{"compound": "HfCu2Zn4", "space_group": "I4/mmm", "method": "DFT (r2SCAN)", "E_f [eV/atom]": -0.12}
{"compound": "Pt6CuIn", "space_group": "P4/mmm", "method": "DFT (r2SCAN)", "E_f [eV/atom]": -0.26}
{"compound": "AuGa4S7", "space_group": "Pmn21", "method": "r2SCAN+rVV10", "E_f [eV/atom]": -0.56}
{"compound": "SrCaPd2", "space_group": "Fm-3m", "method": "DFT (r2SCAN)", "E_f [eV/atom]": -0.57}
{"compound": "Ca3Pt3Al", "space_group": "Cmcm", "method": "DFT (r2SCAN)", "E_f [eV/atom]": -1.03}
{"compound": "LiAlTeSe", "space_group": "Cc", "method": "r2SCAN+rVV10", "E_f [eV/atom]": -1.03}
{"compound": "Ca2AuGa3", "space_group": "Fmmm", "method": "DFT (r2SCAN)", "E_f [eV/atom]": -0.66}
{"compound": "CsThReN4", "space_group": "P21/m", "method": "DFT (r2SCAN)", "E_f [eV/atom]": -0.92}
{"compound": "Hf8AgZn3", "space_group": "P4/mmm", "method": "DFT (r2SCAN)", "E_f [eV/atom]": -0.18}
{"compound": "Sr2PtAg3", "space_group": "Cm", "method": "DFT (r2SCAN)", "E_f [eV/atom]": -0.42}
{"compound": "RbLiCe2Se4", "space_group": "Cmcm", "method": "r2SCAN+rVV10", "E_f [eV/atom]": -1.97}
{"compound": "Fr3AlGe2O7", "space_group": "C2/c", "method": "DFT (r2SCAN)", "E_f [eV/atom]": -2.19}
{"compound": "SrCu2GeSe4", "space_group": "I222", "method": "DFT (r2SCAN)", "E_f [eV/atom]": -0.77}
{"compound": "Ti3ZnN", "space_group": "Pm-3m", "method": "DFT (r2SCAN)", "E_f [eV/atom]": -0.98}
{"compound": "SrMgCo(PO4)2", "space_group": "P-1", "method": "r2SCAN+U", "E_f [eV/atom]": -2.74}
{"compound": "Na2PaUS6", "space_group": "P21/c", "method": "DFT (r2SCAN)", "E_f [eV/atom]": -1.62}
{"compound": "Zr2ON2", "space_group": "P1", "method": "DFT (r2SCAN)", "E_f [eV/atom]": -2.34}
{"compound": "Co2ZnGa2", "space_group": "P4/mbm", "method": "DFT (r2SCAN)", "E_f [eV/atom]": -0.07}
{"compound": "CaAg4Ga2", "space_group": "P42/mnm", "method": "DFT (r2SCAN)", "E_f [eV/atom]": -0.21}
{"compound": "Y4Cu3O4S4", "space_group": "I-42m", "method": "DFT (r2SCAN)", "E_f [eV/atom]": -2.37}
{"compound": "K2Zn5P4", "space_group": "Cmcm", "method": "DFT (r2SCAN)", "E_f [eV/atom]": -0.46}
{"compound": "Ti2IrCu", "space_group": "P4/mmm", "method": "DFT (r2SCAN)", "E_f [eV/atom]": -0.56}
{"compound": "YZnInTe3", "space_group": "P21/m", "method": "r2SCAN+rVV10", "E_f [eV/atom]": -0.90}
{"compound": "Sr2SnTe3", "space_group": "Immm", "method": "r2SCAN+rVV10", "E_f [eV/atom]": -1.42}
{"compound": "ScPd2Si2", "space_group": "I4/mmm", "method": "DFT (r2SCAN)", "E_f [eV/atom]": -0.84}
{"compound": "Cs3Pr2TbTe6", "space_group": "C2/m", "method": "r2SCAN+rVV10", "E_f [eV/atom]": -1.68}
{"compound": "YScRuSi2", "space_group": "I-4m2", "method": "DFT (r2SCAN)", "E_f [eV/atom]": -0.84}
{"compound": "PuZrF7", "space_group": "P21", "method": "r2SCAN+U", "E_f [eV/atom]": -4.09}
{"compound": "Sc5NS4", "space_group": "I4/m", "method": "DFT (r2SCAN)", "E_f [eV/atom]": -2.06}
{"compound": "pyrochlore praseodymium ruthenate", "method": "DFT (r2SCAN)", "E_f [eV/atom]": -2.31}
{"compound": "PdSe2O5", "space_group": "C2/c", "method": "r2SCAN+rVV10", "E_f [eV/atom]": -0.73}
{"compound": "ErPdIn", "space_group": "P-62m", "method": "DFT (r2SCAN)", "E_f [eV/atom]": -0.91}